Calculated properties

According to RPBE-D3//r2SCAN+rVV10, bare m-ZrO₂(1̄11) with adsorbed TaF₅ (undissociated, 0.75 molecules/nm²) (remark: not checked against measurements; counts from the monomer, though the vapour can be largely dimers) has an adsorption energy E_ads (negative = exothermic) of -2.56 eV. At the r2SCAN on r2SCAN+rVV10 geometries level, an O atom (bonded to C; one of 5 alike) of intact adsorbed Mo(CO)6 on bare Cu2O(111) (coverage 0.81 per nm²) (remark: another termination may be more stable; the surface is metastable, as it has a lower form; partly dissociated, with a bond stretched by over 18%; includes a rearrangement of the slab; a bond of the surface opens) shows a Bader charge on O in the ground state of -1.14 e and a range of initial-state O 1s core-level shifts among like atoms (max − min) of 0.44 eV. According to LAK on r2SCAN geometries, an O atom (neighbours In at 2.05 Å (which has 5 O), In at 2.15 Å (6 O), In at 2.22 Å (6 O); 2.71 Å from the defect) at interstitial H (charge -1; as H on metal; nearest metals In at 1.8 Å, Zn at 2.2 Å, In at 2.8 Å, In at 3.2 Å and In at 3.2 Å) in In-Ga-Zn oxide (amorphous, 10:1:1 metal atomic ratio) (remark: such values missed their lab check; a learned potential made the glass; usually not the lowest form at this charge; includes a lasting rearrangement of the glass) has a C_Q(¹⁷O) of 4.88 MHz and a quadrupole asymmetry parameter η of 0.82. According to DFT (r2SCAN), a Zn atom (neighbours O at 1.95, 1.97 and 1.97 Å; H at 1.70 Å; nearest metal Zn at 2.66 Å; 1.7 Å from the defect) at an O vacancy with one H 2.4 Å away (charge -1; as H on metal; the missing O was bonded to 1 In and 3 Zn; the metals nearest to the vacant site are In at 1.7 Å, Zn at 1.8 Å, Zn at 2.0 Å, Zn at 2.3 Å and In at 3.3 Å) in amorphous In-Zn oxide (In:Zn = 1:3) (remark: not checked against measurements; a learned potential made the glass; it may ionize in a larger cell; metals trap two of the electrons, and in HSE06 such forms are almost never as stable as charge +1; without the cell's charged background, about 0.2 eV higher per unit of positive charge; with the core hole its sign may differ) has an initial-state chemical shift of the Zn 1s binding energy from its mean in the defect-free film of 0.06 eV and an initial-state ΔBE(Zn 1s) vs. the same atom without the defect of 0.27 eV. According to a mean-field microkinetic model on rev-vdW-DF2 (worse than guessing on published processes), the Ir(C₂H₄)₂(acac)/NH₃ thermal ALD process for Ir on Ir(211) (doses: 10 Pa for 2 s then 100 Pa for 10 s, with 5 s purges, acac: acetylacetonate) (remark: this model missed its lab check; every site acts as a step edge in the model; the model has no sink for the precursor's carbon, so any that stays limits growth; rests on which adsorbates are assumed to crowd each other; the precursor may go on decomposing, so the real window may end far lower; the film may be impure) has an onset temperature of the ALD window in a scan from 50 to 400 °C of 275 °C. According to ωB97M-V//ωB97X-D3(BJ), the gas-phase abstraction Rh(MeCp)(chd) + Br → Rh(cyclo[CH2CHCHCHCHCH])(MeCp) + HBr (chd: 1,3-cyclohexadiene) has an Eckart tunneling correction factor for the highest transition state at 100 °C of 1, an Eckart tunneling correction factor for the highest transition state at 200 °C of 1, an Eckart tunneling correction factor for the highest transition state at 300 °C of 1 and an Eckart tunneling correction factor for the highest transition state at 400 °C of 1. At the optB88-vdW on rev-vdW-DF2 geometries level, an ordered monolayer of the carboxylic acid C7HF5O2 (R-COOH → RCOO* + H*, R = pentafluorophenyl, H* on a surface anion) on pristine (101̄0) face of GaN (areal density 2.43 nm⁻², 2-molecule supercell) (remark: this kind of calculation missed its lab check; such changes were mostly too negative) shows a work function shift ΔΦ on coating (vacuum-level step, excluding band bending) of -0.47 eV. According to rev-vdW-DF2, Rh(acac)(cod) adsorbed on Rh(111) precovered with 7.6 O per nm² (1.57 nm² cell, acac: acetylacetonate, cod: 1,5-cyclooctadiene) (remark: the layer rearranges into a higher form than its reference, and a lower one may exist; the layer has a lower arrangement that the search missed; the search may have missed a lower arrangement of the layer) has a shortest bond from adsorbate Rh to surface Rh of 3.07 Å, a minimum adsorbate–surface C–Rh distance of 2.18 Å, a minimum adsorbate–surface O–Rh distance of 2.22 Å, a d_max(C-C) within the adsorbate of 1.54 Å, a longest C–O bond in the adsorbed species of 1.29 Å and an internal Rh-O bond length of the adsorbate of 2.23 Å. At the DFT (r2SCAN) level, an O atom (bonded to 2 Ga and 1 Zn; 3.48 Å from the defect) at an O vacancy (charge 0; the missing O was bonded to 2 Ga and 2 Zn; nearest metals Zn at 1.6 Å, Zn at 1.6 Å, Ga at 1.9 Å, Ga at 2.5 Å and Ga at 3.5 Å) in amorphous Ga-Zn mixed oxide with a molar Ga-to-Zn ratio of 2:1 (remark: such values missed their lab check; a learned potential made the glass) shows a C_Q(¹⁷O) of 5.13 MHz and a quadrupole asymmetry parameter η of 0.13. At the RPBE on rescaled r2SCAN geometries level, an isolated 1.45 nm thick (010) slab of PtSi (Pnma, no. 62) (8-atomic-layer-thick film) (remark: not checked against measurements) shows an excess energy with respect to bulk at 0 K of 0.164 eV per atom and a (E − E_bulk)/A at 0 K (A the nominal surface area) of 1.23 J m-2. According to hybrid DFT (HSE06), lead at the arsenic position in monoclinic As₂Te₃ (Wyckoff position 4i, 3-fold coordinated by Te, average bond length 2.67 Å) (remark: not converged with the cell's size; spin-orbit coupling matters here, and is left out; a charge may not be stable; this method missed its lab check) has a (+1/-1) defect level above the top of the valence band of 0.06 eV and a (+1/-1) defect level below the bottom of the conduction band of 0.67 eV. At the RPBE-D3//r2SCAN+rVV10 level, OH on a free-standing MoSe₂ monolayer (undissociated, 0.66 molecules/nm²) (remark: not checked against measurements; at best metastable, as a reacted form is lower in r2SCAN+rVV10) shows an adsorption energy E_ads (negative = exothermic) of -0.66 eV.